compound; space group; case; functional; remark; result
AcSeS; Pnma, no. 62; temperature: 300; Boltzmann equation in PET-MAD, on a structure that the potential relaxed and DFT didn't; -; "average lattice thermal conductivity at room temperature from the Boltzmann transport equation with a machine-learned potential 1.41 W/(m K); lattice thermal conductivity (LTC) along the highest-LTC direction, MLFF-based BTE, 300 K 1.70 W/(m K); lattice contribution to the thermal conductivity at room temperature, minimized over direction (Boltzmann equation, ML interatomic potential) 0.95 W/(m K); lattice thermal conductivity anisotropy ratio κ_max/κ_min at room temperature (BTE, machine-learned potential) 1.80; isotopically pure mean κ_L at room temperature (MLIP, BTE) 1.42 W/(m K); average fractional linewidth Γ/ω at room temperature from the phonon BTE with an ML potential 3.03 %"
Sb5Te4; P-3m1, no. 164; -; r²SCAN+D4; -; average volume per atom 31.3 A^3/atom
Y3N2; R-3m, no. 166; -; r²SCAN+rVV10; -; "shear modulus of elasticity 50 GPa; tensile modulus 128 GPa"
MgZn4InAlO8; Pm; -; r²SCAN; -; "vertical energy gap from the conduction band edge to the next band up 1.05 eV; minimum energy spacing between the highest and second-highest valence bands near the band edge 0.00 eV; hole effective mass in the lightest direction 1.30 m₀; abs(E_v↑ − E_v↓) 0.00 eV; energy separation between the highest and second-highest valence bands at the VBM k-point 0.02 eV"
Rb8Ge4Sb4O3S13I4; P1, no. 1; -; r²SCAN+rVV10; -; "mass density 3.65 g/cm^3; decomposition energy (negative if stable) 125 meV per atom; cohesive energy of the solid 3.44 eV per atom"
NbB12(2 1 0); Fm-3m, no. 225; -; r²SCAN; -; surface energy σ 2.33 J/m²
ThGe4S6; P-1, no. 2; -; DD-RSH-CAM with spin-orbit coupling; -; computed bandgap 2.22 eV
CaY4ReIr2AlH24(11-20); R3m, no. 160; -; r²SCAN; -; VBM depth below vacuum 4.44 eV
AuAlSnTe4; I-4, no. 82; temperature: 600, bands: hse06, carriers: holes, doping: 19; r²SCAN's bands fitted to HSE06's (with spin-orbit coupling); -; energy gap E_g of the band structure used, at the HSE06+SOC level 0.54 eV
CdIn2GeN4; Pmn21; -; r²SCAN; -; electronic contribution to the dielectric constant from r2SCAN 7.18
GdAu3O6; I41/a, no. 88; -; r²SCAN; the magnetic order is undecided; "largest atomic magnetic moment 6.88 μ_B; magnetic polarization J 0.59 T; lowest energy among non-FM spin configurations, referenced to FM 0.0 meV per magnetic atom"
Sc2IrO6; P42/mnm, no. 136; -; r²SCAN; -; formation energy per atom -2.42 eV per atom